- C1 Mn6 in P-31m: r2SCAN meta-GGA mean density of states in a window of roughly ±0.2 eV centred on EF 1.002 states/eV per atom, Voigt–Reuss–Hill shear modulus 156.9 GPa, Young's modulus (Voigt–Reuss–Hill average) 402.2 GPa, elastic modulus C11 513.0 GPa, elastic modulus C12 194.0 GPa, elastic modulus C13 211.2 GPa
- Y2CuZn4Ga3 in P-4m2, -2% biaxial strain in the (100) plane: r2SCAN+SOC (remark: doubtful) mean density of states in a window of roughly ±0.2 eV centred on EF 0.306 states/eV per atom
- Au1 Cu1 Pd4 Sn4 in Pm: r2SCAN meta-GGA mean density of states in a window of roughly ±0.2 eV centred on EF 0.322 states/eV per atom
- Sc2TiC3 in P-3m1: TM mean density of states in a window of roughly ±0.2 eV centred on EF 0.529 states/eV per atom
- In1 Mn2 Rh3 in P4/mmm, uniaxially strained by +1.6% along [001], zero transverse strain: LDA (VWN) mean density of states in a window of roughly ±0.2 eV centred on EF 0.652 states/eV per atom, spin polarization near EF 74.65 %, maximum atom-resolved spin moment 3.374 μB
- YAg5 in C2/m: TM mean density of states in a window of roughly ±0.2 eV centred on EF 0.469 states/eV per atom
- S1 Se5 V1 Zr2 in P3m1: DFT-LDA mean density of states in a window of roughly ±0.2 eV centred on EF 0.437 states/eV per atom, spin polarization near EF 74.03 %, maximum atom-resolved spin moment 1.294 μB
- Ga2 Nb1 V2 in P4/mbm, -2.4% [110] uniaxial strain: v2-sregTM mean density of states in a window of roughly ±0.2 eV centred on EF 0.497 states/eV per atom
- Pt1 Ti7 in Fm-3m: r2SCAN meta-GGA (remark: doubtful: the average over energy may be far from the value at the Fermi level itself, and can even change the other way) mean density of states in a window of roughly ±0.2 eV centred on EF 1.565 states/eV per atom
- B3 Ru2 in P6_3/mmc, +2% equibiaxial strain in (11-20), other strain components zero: OFR2 mean density of states in a window of roughly ±0.2 eV centred on EF 0.221 states/eV per atom, energy relative to the unstrained structure 17.77 meV atom⁻¹, average in-plane stress (tensile positive) 14.76 GPa
- PdTe2 in P-3m1: AM05 mean density of states in a window of roughly ±0.2 eV centred on EF 0.506 states/eV per atom, ⟨vF⟩ 6.338 10⁵ m/s
- W in Pm-3n, -1% uniaxial strain along [111]: LAK (remark: doubtful: the k-mesh, or the interpolation on it, may be too coarse) mean density of states in a window of roughly ±0.2 eV centred on EF 0.293 states/eV per atom
- Mo2 Ti5 in I4/mmm: HSE06 hybrid DFT mean density of states in a window of roughly ±0.2 eV centred on EF 1.007 states/eV per atom
- Re1 S4 W1, sheet: r2SCAN meta-GGA mean density of states in a window of roughly ±0.2 eV centred on EF 0.531 states/eV per atom
- Pd3 V1 in P6_3/mmc: HSE06 hybrid DFT mean density of states in a window of roughly ±0.2 eV centred on EF 0.516 states/eV per atom, spin polarization near EF 54.14 %, maximum atom-resolved spin moment 2.174 μB
- Ag1 Bi1 Sn1 in I4mm: N12-SX mean density of states in a window of roughly ±0.2 eV centred on EF 0.330 states/eV per atom